Computed values

According to HSE, a neutral Au vacancy defect in VAu (P4/nmm) (vanadium-rich, 32 atoms/cell) (remark: doubtful: it includes the strain energy of another functional's geometry) has a formation energy of 1.52 eV. At the GGA-PBEsol level, a neutral native Sn interstitial in CuSnSbSe3 (P21/m) (vs. pure elements, 24 atoms/cell) shows a formation energy of 0.91 eV. According to MACE-MPA-0 (machine-learned potential), a neutral Sb-on-As antisite (site 2 of 3) in Al7As3Sb4 (R3m) (42-atom cell, from the pure elements) has a formation energy of 0.53 eV. At the HSE06+D3(BJ) level, a neutral native Ga interstitial in In3GaTeSe3 (Pmn21) (vs. pure elements, 32 atoms/cell) (remark: doubtful: it includes the strain energy of another functional's geometry) shows a formation energy of 1.29 eV. At the MACE-MPA-0 (machine-learned potential) level, a neutral In vacancy defect (site 4 of 5) in ScIn5N6 (P3m1) (vs. pure elements, 36 atoms/cell) shows a formation energy of 4.29 eV. At the MACE-MPA-0 (machine-learned potential) level, neutral Mg on the Zn site in MgLaPd2Zn (I-4m2) (vs. pure elements, 25 atoms/cell) shows a formation energy of 0.02 eV. According to optPBE-vdW, a neutral C interstitial in Y2AuIn8 (P4/mmm) (33-atom cell, from the pure elements) (remark: doubtful: it includes the strain energy of another functional's geometry) has a formation energy of 2.04 eV. According to HSE, a neutral In vacancy defect (site 5 of 7) in In7AlP4As4 (Pm) (vs. pure elements, 32 atoms/cell) (remark: doubtful: it includes the strain energy of another functional's geometry) has a formation energy of 4.68 eV. According to r²SCAN+SOC, a neutral Y vacancy in Mg4YCu2 (R-3m) (28-atom cell, from the pure elements) (remark: doubtful: it includes the strain energy of another functional's geometry) has a formation energy of 1.85 eV. At the r²SCAN level, a neutral Se vacancy defect in Ga3Se4 (P-43m) (selenium-rich, 28 atoms/cell) (remark: doubtful: it includes the strain energy of another functional's geometry) shows a formation energy of -0.97 eV. At the GGA-PBEsol level, neutral Au on the Mg site in SrMg2ScAu4 (R-3m) (vs. pure elements, 32 atoms/cell) shows a formation energy of 0.39 eV. According to r²SCAN, neutral Sb on the Cd site in CsKCd2Sb2 (P-3m1) (vs. pure elements, 24 atoms/cell) has a formation energy of 1.06 eV. At the MACE-MPA-0 (machine-learned potential) level, neutral Pt on the Ge site (9-fold site) in Ca2PtGe2 (C2/m) (vs. pure elements, 30 atoms/cell) shows a formation energy of -0.14 eV. According to r²SCAN-L, neutral Si on the Ni site (site 2 of 5) in CoNi5Si6 (Pmm2) (vs. pure elements, 48 atoms/cell) (remark: doubtful: it includes the strain energy of another functional's geometry) has a formation energy of 3.46 eV. At the LDA level, a neutral Rh vacancy defect (8-fold site) in Rh3CuAl2 (P4/mmm) (vs. pure elements, 24 atoms/cell) (remark: doubtful: it includes the strain energy of another functional's geometry) shows a formation energy of 1.71 eV. At the vdW-DF-C09 level, a neutral O vacancy (next to 2 Cd and 2 Zn) in MgCdZnO3 (P-4m2) (48-atom cell, from the pure elements) (remark: doubtful: it includes the strain energy of another functional's geometry) shows a formation energy of 3.36 eV.